DFT results

process CdH(g) + e⁻ → Cd⁺(g) + H(g) + 2e⁻; PBE0-D3(BJ)//ωB97X-D3(BJ) (remark: not checked against measurements); thermochemical threshold Eth(0 K) 9.53 eV
gas-phase dissociative ionization e⁻ + AlH2(NEtMe) → AlH(NEtMe) + H⁺ + 2 e⁻; B2GP-PLYP-D3(BJ)//ωB97X-D3(BJ) (remark: not checked against measurements); thermochemical threshold Eth(0 K) 17.15 eV
gas-phase dissociative electron attachment e⁻ + C6F12O → i-C3F7 + CF3CF2CO⁻, parent molecule: perfluoro(2-methyl-3-pentanone); ωB97M-V//ωB97X-D3(BJ) (remark: not checked against measurements); thermochemical threshold Eth(0 K) 1.48 eV
the gas-phase ion-pair formation e⁻ + SeCl3 → SeCl2⁺ + Cl⁻ + e⁻; r²SCAN-D4//ωB97X-D3(BJ) (remark: not checked against measurements); thermochemical threshold Eth(0 K) 6.95 eV
gas-phase dissociative electron attachment e⁻ + SnCpMe3 → SnMe3⁻ + Cp; ωB97M-V//ωB97X-D3(BJ) (remark: not checked against measurements); thermochemical threshold Eth(0 K) 0.88 eV
gas-phase ion-pair dissociation e⁻ + CHF2I → CF2I⁺ + H⁻ + e⁻; ωB97M-V//ωB97X-D3(BJ) (remark: not checked against measurements); thermochemical threshold Eth(0 K) 11.43 eV
gas-phase dissociative electron attachment e⁻ + ZnEtF → ZnF + C2H5⁻; r²SCAN-D4//ωB97X-D3(BJ) (remark: not checked against measurements); thermochemical threshold Eth(0 K) 3.23 eV
formation of the NH3⁺ fragment ion via e⁻ + Ag(NH3) → Ag + NH3⁺ + 2e⁻ in the gas phase; ωB97M-V//ωB97X-D3(BJ) (remark: not checked against measurements); thermochemical threshold Eth(0 K) 10.36 eV